Mo4Si2CN (P-3m1) was studied in HSE, where its lowest optical phonon at the zone centre (negative if imaginary) equals 35.70 cm⁻¹.

Within r²SCAN, calcium metatantalate (C2/m) is found to have a lowest optical phonon at the zone centre (negative if imaginary) of 118.0 cm⁻¹, a mean lattice thermal conductivity at 300 K of 7.543 W/(m K) and a mean lattice thermal conductivity at 300 K with a single isotope of each element of 7.559 W/(m K).

Within HSE, Fr2AgGaF6 (Fm-3m) (-1.5% (111) biaxial strain) is found to have a lowest optical phonon at the zone centre (negative if imaginary) of 56.47 cm⁻¹.

Within r²SCAN, Al2STe2 (Imm2) is found to have a lowest optical phonon at the zone centre (negative if imaginary) of 77.32 cm⁻¹, a mean lattice thermal conductivity at 300 K of 9.137 W/(m K) and a mean lattice thermal conductivity at 300 K with a single isotope of each element of 9.501 W/(m K).